Relaxed structures from a DFT study of interstitial H at the Sb core of the 30° Shockley partial in AlSb (F-43m)

They can include metastable forms and reference structures, such as a clean host or a free molecule. Learned potentials proposed many of the starting structures, and made any amorphous part.

The defect in the dipole's cell (Al288HSb288, charge -3), relaxed in r2SCAN:
577
Lattice="23.3494 -21.4254 1.0394 22.1577 21.4254 -0.9375 0 0 17.4789" pbc="T T T"
Sb 13.611 10.225 -0.408
Al 16.15 11.114 -0.268
Al 31.302 11.155 -0.32
Sb 18.725 6.662 -0.224
Sb 26.317 6.669 -0.181
Al 21.252 7.55 -0.183
Al 28.831 7.561 -0.236
Sb 21.231 10.227 -0.192
Sb 28.798 10.23 -0.235
Al 23.756 11.12 -0.182
Sb 16.181 13.799 -0.236
Al 18.72 14.688 -0.153
Al 26.282 14.695 -0.161
Al 26.39 3.997 -0.125
Sb 23.761 13.794 -0.136
Sb 18.783 17.365 -0.057
Sb 26.309 17.365 -0.064
Al 21.322 18.274 -0.023
Al 29.273 -3.124 0.246
Al 14.129 -3.143 0.261
Sb 34.466 -3.915 0.413
Al 11.692 -6.842 0.498
Al 34.447 -6.623 0.52
Sb 11.704 -4.223 0.531
Sb 9.142 -7.622 0.663
Al 6.663 -3.133 0.822
Al 37.026 -3.069 0.911
Sb 6.672 -0.459 1.108
Al 4.231 0.465 1.109
Sb 44.86 -0.469 1.18
Al 42.375 0.444 1.239
Sb 4.604 3.128 1.349
Sb 37.191 -0.408 1.369
Al 7.193 3.962 1.454
Sb 7.245 6.656 1.522
Al 37.58 4.082 1.618
Sb 37.622 6.744 1.657
Al 9.8 7.514 1.695
Sb 12.422 3.013 1.808
Sb 35.072 3.26 1.81
Al 32.59 7.624 1.807
Sb 32.575 10.278 1.837
Al 12.345 11.153 1.753
Al 14.946 3.956 1.926
Sb 14.905 6.647 1.853
Sb 30.098 6.678 1.94
Al 17.437 7.544 1.947
Sb 17.427 10.227 1.929
Sb 20.081 3.104 2.045
Al 30.161 4.004 2.002
Sb 22.53 6.665 2.009
Al 25.049 7.554 2.004
Sb 25.018 10.226 1.999
Al 19.96 11.116 1.991
Al 27.536 11.118 1.96
Sb 19.976 13.795 2.034
Sb 27.528 13.783 2.004
Sb 32.744 -0.456 2.116
Sb 27.657 3.104 2.064
Al 22.597 3.99 2.066
Al 22.505 14.691 2.059
Al 25.075 18.277 2.142
Sb 17.751 -0.466 2.186
Sb 25.311 -0.465 2.208
Al 12.801 0.356 2.162
Al 20.244 0.432 2.188
Al 27.817 0.431 2.174
Sb 22.55 17.365 2.156
Sb 10.374 -0.727 2.269
Sb 20.394 -18.301 2.402
Al 22.919 -17.398 2.372
Sb 22.995 -14.721 2.447
Al 22.996 -6.695 2.44
Sb 15.391 -4.045 2.443
Sb 22.936 -4.022 2.359
Al 17.883 -3.134 2.365
Al 25.455 -3.137 2.369
Al 17.978 -13.806 2.506
Al 25.528 -13.834 2.463
Sb 25.552 -11.155 2.484
Sb 17.982 -11.137 2.528
Al 20.5 -10.252 2.479
Al 28.089 -10.278 2.54
Sb 20.477 -7.58 2.453
Sb 28.079 -7.596 2.499
Al 15.436 -6.71 2.519
Sb 30.568 -4.019 2.473
Al 33.092 -3.082 2.528
Al 30.61 -6.699 2.578
Al 35.055 0.721 2.618
Sb 33.169 -11.204 2.685
Al 12.955 -10.315 2.657
Sb 12.953 -7.673 2.67
Sb 35.716 -7.569 2.736
Al 10.433 -3.341 2.707
Al 7.883 -6.743 2.871
Al 38.264 -6.711 2.978
Sb 7.888 -4.091 2.962
Sb 38.321 -4.03 3.072
Al 40.884 -3.15 3.177
Sb 3.002 -0.467 3.269
Al 8.126 0.36 3.272
Al 0.535 0.452 3.317
Sb 41.137 -0.479 3.41
Al 38.645 0.397 3.51
Sb 8.504 3.028 3.629
Sb 38.798 3.1 3.755
Al 11.092 3.86 3.95
Sb 11.078 6.58 3.907
Al 36.372 7.619 3.867
Al 33.871 4.184 4.007
Sb 33.833 6.822 4
Al 13.606 7.527 4.015
Sb 13.613 10.23 3.963
Al 31.315 11.146 4.045
Sb 16.27 3.096 4.149
Sb 18.73 6.668 4.147
Al 28.836 7.569 4.13
Sb 28.803 10.237 4.133
Al 16.15 11.122 4.103
Sb 16.173 13.809 4.138
Sb 31.43 3.107 4.175
Al 18.79 3.991 4.212
Al 26.386 3.995 4.242
Sb 26.322 6.669 4.187
Al 21.256 7.554 4.187
Sb 21.235 10.23 4.177
Al 23.759 11.124 4.188
Sb 23.768 13.797 4.231
Al 18.714 14.691 4.223
Al 26.29 14.7 4.204
Al 31.526 0.411 4.325
Sb 23.877 3.102 4.262
Sb 18.768 17.368 4.327
Sb 26.334 17.37 4.291
Sb 14.02 -0.483 4.417
Sb 21.527 -0.458 4.386
Sb 29.029 -0.465 4.402
Al 16.494 0.424 4.36
Al 24.031 0.43 4.378
Al 21.306 18.274 4.357
Al 21.659 -3.129 4.532
Sb 24.156 -18.296 4.554
Al 19.143 -17.403 4.604
Al 26.705 -17.4 4.58
Al 21.737 -13.829 4.64
Sb 24.265 -7.589 4.635
Al 19.21 -6.691 4.638
Sb 19.153 -4.021 4.56
Sb 26.737 -4.032 4.579
Al 14.121 -3.155 4.622
Al 29.26 -3.129 4.623
Sb 19.215 -14.723 4.676
Sb 26.785 -14.72 4.653
Al 29.339 -13.863 4.74
Sb 21.755 -11.151 4.663
Sb 29.367 -11.17 4.739
Al 24.282 -10.265 4.664
Al 16.724 -10.249 4.724
Sb 16.7 -7.584 4.704
Al 26.794 -6.707 4.667
Sb 14.217 -11.155 4.835
Al 31.907 -10.275 4.847
Sb 31.92 -7.574 4.786
Sb 34.483 -3.916 4.777
Al 11.685 -6.786 4.856
Al 34.452 -6.625 4.886
Sb 11.671 -4.15 4.891
Sb 9.151 -7.622 5.028
Al 6.694 -3.123 5.184
Al 35.112 0.72 5.234
Al 37.064 -3.105 5.261
Sb 6.797 -0.457 5.443
Al 4.327 0.446 5.427
Sb 44.795 -0.468 5.593
Sb 37.421 -0.477 5.721
Al 42.306 0.443 5.655
Sb 4.63 3.117 5.708
Al 7.23 3.922 5.823
Sb 7.259 6.628 5.885
Al 37.605 4.086 5.961
Sb 37.631 6.746 6.032
Sb 35.115 3.236 6.136
Al 9.806 7.509 6.063
Al 12.345 11.155 6.123
Sb 10.289 -0.636 6.212
Sb 12.439 3.023 6.197
Sb 14.911 6.658 6.226
Al 32.585 7.641 6.213
Sb 32.574 10.295 6.225
Al 14.952 3.968 6.305
Al 30.152 4.012 6.34
Sb 30.094 6.687 6.31
Al 17.442 7.551 6.317
Sb 17.433 10.233 6.297
Al 27.543 11.129 6.329
Sb 20.086 3.11 6.417
Sb 27.65 3.107 6.433
Al 22.603 3.994 6.438
Sb 22.536 6.669 6.379
Al 25.055 7.56 6.372
Sb 25.024 10.232 6.368
Al 19.966 11.119 6.36
Sb 19.985 13.796 6.401
Sb 27.54 13.796 6.371
Al 22.514 14.694 6.425
Sb 32.961 -0.396 6.47
Sb 22.569 17.368 6.517
Al 25.098 18.28 6.498
Sb 17.765 -0.458 6.566
Sb 25.283 -0.467 6.587
Al 12.68 0.349 6.583
Al 20.258 0.437 6.558
Al 27.777 0.433 6.569
Al 22.907 -17.398 6.748
Sb 22.931 -4.023 6.733
Al 17.878 -3.129 6.736
Al 25.448 -3.138 6.742
Sb 20.378 -18.302 6.778
Sb 22.99 -14.719 6.82
Al 25.524 -13.829 6.836
Sb 20.474 -7.579 6.828
Al 22.993 -6.695 6.812
Sb 15.382 -4.028 6.819
Sb 30.593 -3.997 6.837
Al 17.982 -13.801 6.875
Sb 17.982 -11.133 6.903
Sb 25.554 -11.149 6.854
Al 20.5 -10.25 6.853
Al 28.092 -10.27 6.908
Sb 28.088 -7.585 6.866
Al 15.43 -6.695 6.891
Al 30.623 -6.683 6.943
Al 33.123 -3.047 6.885
Al 12.947 -10.28 7.032
Sb 12.937 -7.631 7.038
Al 10.409 -3.129 7.043
Sb 33.171 -11.208 7.053
Sb 35.712 -7.568 7.109
Al 7.896 -6.717 7.233
Sb 7.913 -4.066 7.327
Al 38.258 -6.707 7.36
Sb 38.303 -4.023 7.47
Al 40.864 -3.141 7.561
Sb 3.068 -0.463 7.596
Al 8.307 0.316 7.68
Al 0.593 0.45 7.661
Sb 41.043 -0.463 7.837
Al 38.543 0.472 7.971
Sb 8.524 3.016 8.017
Sb 38.782 3.147 8.14
Al 36.367 7.626 8.238
Al 11.096 3.875 8.327
Sb 11.084 6.593 8.28
Sb 13.617 10.238 8.332
Al 33.869 4.065 8.35
Sb 33.857 6.736 8.36
Al 13.611 7.537 8.386
Al 31.308 11.179 8.416
Sb 16.274 3.105 8.523
Sb 31.394 3.136 8.533
Sb 18.735 6.674 8.517
Al 28.834 7.572 8.503
Sb 21.239 10.235 8.548
Sb 28.805 10.244 8.504
Al 16.156 11.122 8.472
Sb 16.185 13.806 8.504
Al 31.607 0.472 8.612
Sb 23.882 3.106 8.636
Al 18.793 3.996 8.584
Al 26.392 4.002 8.614
Sb 26.321 6.675 8.559
Al 21.261 7.559 8.558
Al 23.764 11.128 8.558
Sb 23.772 13.802 8.601
Al 18.725 14.692 8.587
Al 26.295 14.706 8.571
Sb 29.102 -0.454 8.736
Al 16.477 0.431 8.727
Sb 18.79 17.368 8.684
Sb 26.336 17.375 8.661
Al 21.332 18.275 8.719
Sb 13.998 -0.465 8.793
Sb 21.526 -0.458 8.76
Al 24.024 0.433 8.757
Sb 24.172 -18.296 8.913
Al 26.721 -17.403 8.933
Sb 19.141 -4.019 8.934
Sb 26.747 -4.022 8.945
Al 21.65 -3.13 8.904
Al 19.144 -17.396 8.983
Sb 19.216 -14.718 9.049
Sb 26.792 -14.723 9.015
Al 21.738 -13.826 9.013
Sb 21.76 -11.149 9.034
Al 24.286 -10.261 9.035
Sb 24.272 -7.584 9.004
Al 19.201 -6.689 9.01
Al 26.8 -6.7 9.034
Al 14.106 -3.129 8.999
Al 29.273 -3.123 8.985
Al 29.345 -13.864 9.092
Sb 29.369 -11.171 9.101
Al 16.714 -10.246 9.096
Sb 16.687 -7.579 9.078
Sb 14.198 -11.132 9.215
Al 31.907 -10.272 9.211
Sb 31.916 -7.572 9.155
Al 11.671 -6.711 9.217
Sb 11.633 -4.066 9.227
Sb 34.465 -3.917 9.152
Al 34.447 -6.624 9.259
Sb 9.152 -7.595 9.395
Al 6.697 -3.124 9.547
Al 37.025 -3.071 9.652
Sb 6.801 -0.453 9.777
Al 4.332 0.452 9.787
Sb 44.871 -0.469 9.943
Al 42.383 0.442 9.992
Sb 37.188 -0.41 10.113
Sb 4.633 3.123 10.072
Al 7.225 3.954 10.17
Sb 7.255 6.652 10.247
Al 37.58 4.081 10.361
Sb 37.625 6.742 10.401
Al 9.804 7.527 10.426
Al 32.593 7.643 10.547
Al 12.348 11.158 10.493
Sb 10.296 -0.571 10.638
Sb 12.443 3.03 10.571
Sb 35.072 3.26 10.55
Sb 14.915 6.665 10.596
Sb 32.575 10.303 10.577
Al 14.952 3.977 10.678
Al 30.163 4.013 10.742
Sb 22.536 6.672 10.75
Sb 30.103 6.69 10.679
Al 17.445 7.557 10.688
Al 25.055 7.563 10.744
Sb 17.435 10.239 10.669
Sb 25.026 10.236 10.739
Al 19.968 11.126 10.73
Al 27.544 11.135 10.698
Sb 27.542 13.802 10.741
Sb 20.086 3.112 10.789
Sb 27.66 3.11 10.803
Al 22.602 3.997 10.808
Sb 19.987 13.804 10.774
Al 22.518 14.7 10.796
Sb 17.768 -0.453 10.926
Sb 25.313 -0.462 10.945
Sb 32.742 -0.456 10.854
Al 20.257 0.439 10.926
Al 27.819 0.436 10.912
Sb 22.575 17.375 10.893
Al 25.109 18.286 10.871
Al 12.712 0.357 10.992
Sb 20.398 -18.302 11.142
Al 22.923 -17.4 11.111
Sb 22.937 -4.019 11.098
Al 17.861 -3.123 11.109
Al 25.456 -3.134 11.109
Sb 22.998 -14.722 11.187
Al 17.979 -13.804 11.247
Al 25.531 -13.834 11.202
Sb 25.554 -11.155 11.223
Al 20.501 -10.251 11.22
Sb 20.478 -7.579 11.192
Sb 28.08 -7.594 11.234
Al 22.997 -6.693 11.179
Sb 15.359 -4.015 11.198
Sb 30.568 -4.019 11.212
Sb 17.984 -11.135 11.267
Al 28.09 -10.276 11.272
Al 15.416 -6.677 11.264
Al 30.611 -6.699 11.315
Al 33.092 -3.082 11.267
Sb 33.171 -11.194 11.421
Al 12.929 -10.216 11.407
Sb 12.897 -7.545 11.43
Al 10.393 -3.07 11.412
Al 35.052 0.721 11.358
Sb 35.719 -7.565 11.476
Al 7.897 -6.713 11.604
Al 38.267 -6.709 11.719
Sb 7.92 -4.064 11.69
Sb 38.325 -4.028 11.812
Al 40.889 -3.151 11.917
Sb 3.11 -0.457 11.989
Al 8.254 0.396 11.956
Al 0.614 0.445 12.053
Sb 41.137 -0.48 12.155
Al 38.645 0.395 12.252
Sb 8.499 3.068 12.373
Sb 38.802 3.096 12.493
Sb 11.076 6.61 12.642
Al 36.367 7.637 12.595
Al 11.081 3.898 12.681
Al 33.871 4.189 12.745
Sb 33.833 6.828 12.737
Sb 13.617 10.237 12.704
Al 13.608 7.535 12.757
Al 16.153 11.127 12.844
Al 31.324 11.175 12.786
Sb 16.278 3.109 12.892
Sb 31.43 3.11 12.913
Sb 18.734 6.677 12.888
Sb 26.329 6.677 12.926
Al 21.26 7.561 12.928
Al 28.841 7.584 12.87
Sb 21.239 10.237 12.917
Sb 28.812 10.255 12.873
Al 23.764 11.13 12.928
Sb 16.178 13.813 12.878
Al 26.3 14.706 12.943
Sb 23.882 3.107 13.003
Al 18.794 4.001 12.956
Al 26.39 4.001 12.982
Sb 23.776 13.804 12.971
Al 18.72 14.694 12.962
Sb 26.345 17.379 13.036
Sb 21.536 -0.455 13.124
Sb 29.028 -0.464 13.141
Al 16.511 0.44 13.096
Al 24.038 0.433 13.117
Al 31.524 0.412 13.063
Sb 18.779 17.371 13.065
Al 21.32 18.276 13.091
Sb 14.048 -0.428 13.19
Sb 24.173 -18.298 13.286
Al 19.147 -17.404 13.343
Al 26.722 -17.407 13.3
Sb 19.149 -4.018 13.292
Sb 26.739 -4.032 13.317
Al 21.657 -3.127 13.268
Sb 19.22 -14.725 13.413
Sb 26.793 -14.725 13.387
Al 21.741 -13.83 13.378
Sb 21.76 -11.153 13.401
Al 24.285 -10.264 13.403
Sb 16.696 -7.578 13.434
Sb 24.268 -7.588 13.373
Al 19.207 -6.688 13.373
Al 26.796 -6.707 13.405
Al 14.104 -3.08 13.382
Al 29.261 -3.128 13.362
Al 29.341 -13.851 13.457
Sb 29.368 -11.161 13.47
Al 16.723 -10.242 13.459
Sb 31.92 -7.57 13.525
Sb 34.483 -3.915 13.517
Sb 14.209 -11.131 13.552
Al 31.909 -10.27 13.584
Al 11.637 -6.59 13.629
Al 34.453 -6.623 13.625
Sb 11.577 -3.898 13.674
Sb 9.154 -7.586 13.771
Al 6.718 -3.147 13.916
Al 37.064 -3.105 14
Al 35.108 0.721 13.972
Sb 6.932 -0.475 14.127
H 11.105 -0.165 14.242
Al 4.434 0.442 14.169
Sb 44.827 -0.466 14.315
Al 42.33 0.442 14.386
Sb 4.636 3.122 14.443
Sb 37.416 -0.477 14.46
Al 7.204 3.99 14.53
Sb 7.252 6.677 14.616
Al 37.605 4.085 14.691
Sb 37.632 6.745 14.752
Al 9.807 7.526 14.8
Sb 12.383 3.006 14.917
Sb 35.115 3.238 14.872
Al 32.586 7.644 14.95
Al 12.347 11.159 14.864
Al 14.918 3.928 15.044
Sb 14.895 6.628 14.965
Sb 30.095 6.689 15.048
Sb 17.427 10.222 15.037
Sb 32.573 10.298 14.961
Al 30.152 4.014 15.078
Sb 22.535 6.669 15.118
Al 17.427 7.537 15.057
Al 25.054 7.558 15.111
Sb 25.021 10.23 15.108
Al 19.96 11.114 15.099
Al 27.54 11.124 15.07
Sb 19.984 13.793 15.14
Sb 27.529 13.79 15.118
Sb 32.958 -0.396 15.209
Al 12.351 0.311 15.171
Sb 20.088 3.108 15.157
Sb 27.651 3.107 15.172
Al 22.604 3.994 15.179
Al 22.514 14.693 15.164
Al 25.101 18.283 15.241
Sb 17.782 -0.459 15.297
Sb 25.283 -0.468 15.328
Al 20.268 0.436 15.298
Al 27.777 0.433 15.309
Sb 22.571 17.369 15.257
Sb 20.387 -18.302 15.515
Al 22.918 -17.401 15.481
Al 22.994 -6.695 15.549
Sb 15.38 -4.034 15.546
Sb 22.933 -4.023 15.468
Al 17.876 -3.129 15.468
Al 25.45 -3.138 15.48
Sb 22.996 -14.722 15.557
Al 17.985 -13.803 15.609
Al 25.529 -13.831 15.57
Sb 25.556 -11.151 15.592
Sb 17.985 -11.135 15.633
Al 20.502 -10.251 15.588
Al 28.094 -10.271 15.646
Sb 20.476 -7.58 15.56
Sb 28.089 -7.586 15.606
Al 15.432 -6.695 15.625
Sb 30.593 -3.997 15.577
Al 33.123 -3.047 15.625
Al 12.94 -10.264 15.745
Sb 12.926 -7.608 15.735
Al 30.623 -6.683 15.683
Sb 33.172 -11.195 15.795
Sb 35.714 -7.564 15.849
Al 7.884 -6.736 15.981
Al 10.367 -3.157 16.007
Al 38.26 -6.705 16.099
Sb 7.878 -4.086 16.092
Sb 38.305 -4.022 16.208
Al 40.866 -3.139 16.296
Sb 3.106 -0.458 16.32
Al 0.618 0.448 16.386
Al 7.963 0.422 16.453
Sb 41.045 -0.461 16.561
Al 38.545 0.475 16.702
Sb 8.44 3.077 16.739
Sb 10.332 -0.61 16.868
Sb 38.783 3.151 16.874
Al 11.053 3.858 17.042
Sb 11.064 6.58 17.019
Al 36.371 7.611 16.959
Al 33.868 4.061 17.087
Sb 33.857 6.731 17.094
Al 13.598 7.521 17.122
Sb 16.262 3.073 17.255
Sb 31.393 3.133 17.271
Al 18.779 3.982 17.32
Sb 13.971 -0.497 17.387
Al 31.606 0.47 17.352
Sb 23.881 3.102 17.375
Sb 21.525 -0.461 17.504
Sb 29.101 -0.456 17.477
Al 16.462 0.392 17.451
Al 24.022 0.429 17.5
Al 21.655 -3.132 17.64
Sb 24.172 -18.298 17.654
Al 19.146 -17.396 17.718
Al 26.718 -17.404 17.672
Al 21.739 -13.827 17.748
Sb 24.271 -7.585 17.742
Al 19.206 -6.693 17.744
Sb 19.148 -4.023 17.663
Sb 26.746 -4.025 17.684
Sb 19.216 -14.717 17.785
Sb 26.791 -14.723 17.754
Al 29.34 -13.856 17.838
Sb 29.367 -11.165 17.846
Sb 21.76 -11.149 17.771
Al 16.719 -10.257 17.827
Al 24.286 -10.262 17.773
Sb 16.696 -7.59 17.804
Al 26.8 -6.703 17.774
Sb 14.205 -11.153 17.916
Sb 31.916 -7.572 17.897
Al 31.906 -10.272 17.955
